{"formula": "ZnCuAgSiTe4", "sg": "I-4, #82", "case": "V_Te center", "xc": "DFT-HSE06", "transition level ε(0/2−) measured from the VBM [eV]": 0.84, "transition level ε(0/2−) measured down from the CBM [eV]": 0.14}
{"formula": "HfTl2Se3", "sg": "P21/m, #11", "case": "Gd_Hf center", "xc": "r2SCAN+rVV10 with HSE06 band edges", "remark": "4f levels left out", "transition level ε(0/1−) measured from the VBM [eV]": 0.01, "transition level ε(0/1−) measured down from the CBM [eV]": 1.02}
{"formula": "AlLi3N2", "sg": "Ia-3, #206", "case": "C_N center, crystallographic site 24d, x/a = 0.22, y/b = 0, z/c = 0.25", "xc": "DFT-HSE06", "transition level ε(0/1−) measured from the VBM [eV]": 1.92, "transition level ε(0/1−) measured down from the CBM [eV]": 2.23}
{"formula": "tetragonal scheelite BiVO4", "sg": "I41/a", "case": "interstitial V", "xc": "DD-RSH-CAM", "transition level ε(2+/0) measured from the VBM [eV]": 2.10, "transition level ε(2+/0) measured down from the CBM [eV]": 1.80, "transition level ε(0/1−) measured down from the CBM [eV]": 0.74}
{"formula": "V2O11Se2", "sg": "C2/c, #15", "case": "Si_V center", "xc": "r2SCAN with HSE06 band edges", "transition level ε(2+/1+) measured from the VBM [eV]": 1.80, "transition level ε(2+/1+) measured down from the CBM [eV]": 1.94}
{"formula": "Bi3SbTe6", "sg": "R-3m", "case": "Bi vacancy", "xc": "DFT-HSE06", "transition level ε(1+/3−) measured from the VBM [eV]": 0.30}
{"formula": "CuYBaTe3", "sg": "Cmcm, #63", "case": "V_Te center, on the 8f position with (x, y, z) = (0, 0.36, 0.56)", "xc": "DD-RSH-CAM", "remark": "further charges may be stable", "transition level ε(2+/0) measured from the VBM [eV]": 0.98, "transition level ε(2+/0) measured down from the CBM [eV]": 0.38}
{"formula": "rhombohedral AlLaO3", "sg": "R-3c, #167", "case": "(F_O–Si_Al) defect complex", "xc": "DFT-HSE06", "remark": "at or just beyond a band edge in HSE06", "transition level ε(2+/0) measured from the VBM [eV]": 5.65, "transition level ε(2+/0) measured down from the CBM [eV]": -0.18}
{"formula": "WN2", "sg": "Fd-3m", "case": "Nb on W's site", "xc": "r2SCAN with HSE06 band edges", "transition level ε(0/1−) measured from the VBM [eV]": 0.39}
{"formula": "AgCuZnSnTe4", "sg": "I-4", "case": "Tb on Ag's site", "xc": "DFT-HSE06", "remark": "further charges may be stable; 4f levels left out", "transition level ε(2+/0) measured from the VBM [eV]": 0.25, "transition level ε(2+/0) measured down from the CBM [eV]": 0.19}
{"formula": "RuPSe", "sg": "P21/c", "case": "I on Se's site", "xc": "DD-RSH-CAM", "transition level ε(1+/0) measured from the VBM [eV]": 0.30, "transition level ε(1+/0) measured down from the CBM [eV]": 0.33, "transition level ε(0/1−) measured from the VBM [eV]": 0.44, "transition level ε(0/1−) measured down from the CBM [eV]": 0.18}
{"formula": "PoO2", "sg": "Fm-3m, #225", "case": "Nb_Po center", "xc": "r2SCAN with HSE06 band edges", "transition level ε(1+/0) measured from the VBM [eV]": 2.58, "transition level ε(1+/0) measured down from the CBM [eV]": 0.00}
{"formula": "CuSrAs", "sg": "P63/mmc, #194", "case": "O_As center", "xc": "DFT-HSE06", "transition level ε(1+/0) measured from the VBM [eV]": 0.01, "transition level ε(1+/0) measured down from the CBM [eV]": 0.53, "transition level ε(0/1−) measured from the VBM [eV]": 0.33, "transition level ε(0/1−) measured down from the CBM [eV]": 0.21}
{"formula": "Mg2B24C", "sg": "P-4n2, #118", "case": "V_C center", "xc": "r2SCAN with HSE06 band edges", "transition level ε(0/1−) measured from the VBM [eV]": 1.18, "transition level ε(1−/2−) measured from the VBM [eV]": 2.16, "transition level ε(1−/2−) measured down from the CBM [eV]": 1.23}
{"formula": "HfS2", "sg": "R-3m, #166", "case": "Gd_Hf center", "xc": "r2SCAN+rVV10 with HSE06 band edges", "remark": "4f levels left out", "transition level ε(0/1−) measured from the VBM [eV]": 0.03, "transition level ε(0/1−) measured down from the CBM [eV]": 1.75}
{"formula": "SrLaSbTe", "sg": "R3m", "case": "Te vacancy", "xc": "DD-RSH-CAM", "remark": "further charges may be stable", "transition level ε(2+/1+) measured from the VBM [eV]": 0.65, "transition level ε(2+/1+) measured down from the CBM [eV]": 0.28}
{"formula": "SnBe2SiAs4", "sg": "I-4, #82", "case": "V_Sn center", "xc": "DFT-HSE06", "transition level ε(2+/1+) measured from the VBM [eV]": 0.02, "transition level ε(2+/1+) measured down from the CBM [eV]": 1.30, "transition level ε(0/2−) measured from the VBM [eV]": 1.20, "transition level ε(0/2−) measured down from the CBM [eV]": 0.11}
{"formula": "Cu8SiSe6", "sg": "Pmn21", "case": "Cu on Si's site", "xc": "DFT-HSE06", "remark": "By its imaginary polar vibration the perfect crystal would distort at 0 K, and these numbers are for the undistorted form", "transition level ε(1−/2−) measured from the VBM [eV]": 0.47, "transition level ε(1−/2−) measured down from the CBM [eV]": 0.83, "transition level ε(2−/3−) measured from the VBM [eV]": 1.06, "transition level ε(2−/3−) measured down from the CBM [eV]": 0.23}
{"formula": "Tl3BSe3", "sg": "P21/m, #11", "case": "B_i center", "xc": "DFT-HSE06", "remark": "further charges may be stable", "transition level ε(3+/2+) measured from the VBM [eV]": 0.30, "transition level ε(3+/2+) measured down from the CBM [eV]": 0.94, "transition level ε(2+/1+) measured from the VBM [eV]": 0.31, "transition level ε(2+/1+) measured down from the CBM [eV]": 0.92, "transition level ε(1+/0) measured from the VBM [eV]": 0.64, "transition level ε(1+/0) measured down from the CBM [eV]": 0.60}
{"formula": "SnBeCu2S4", "sg": "I-42m, #121", "case": "N_S center", "xc": "DFT-HSE06", "transition level ε(0/1−) measured from the VBM [eV]": 0.47, "transition level ε(0/1−) measured down from the CBM [eV]": 0.68}
{"formula": "β-Ga2O3", "sg": "C2/m", "case": "Sn on Ga's site next to a vacancy of O", "xc": "DFT-r2SCAN", "remark": "Sn_Ga–v_O(+3) is lower with its parts further apart", "transition level ε(3+/1+) measured from the VBM [eV]": 0.98}
{"formula": "ZrPtBa2O6", "sg": "Fm-3m, #225", "case": "V_Pt center", "xc": "r2SCAN with HSE06 band edges", "remark": "further charges may be stable", "transition level ε(3−/4−) measured from the VBM [eV]": 0.96, "transition level ε(3−/4−) measured down from the CBM [eV]": 2.35}
{"formula": "amorphous O0.4545Si0.3636N0.1818", "case": "Si_O center, site-averaged", "xc": "DFT-HSE06", "remark": "this method failed its lab check in oxides; a learned potential made the glass; HSE06 spreads holes too much in silica", "transition level ε(0/2−) measured from the VBM [eV]": 4.18, "transition level ε(0/2−) measured down from the CBM [eV]": 1.28}
{"formula": "amorphous O0.5714Al0.2857Mg0.1429", "case": "Cr_Mg center, site-averaged", "xc": "DFT-HSE06", "remark": "this method failed its lab check; a learned potential made the glass; often metastable", "transition level ε(3+/2+) measured from the VBM [eV]": 0.10, "transition level ε(3+/2+) measured down from the CBM [eV]": 5.07, "transition level ε(0/1−) measured from the VBM [eV]": 5.24, "transition level ε(0/1−) measured down from the CBM [eV]": -0.07}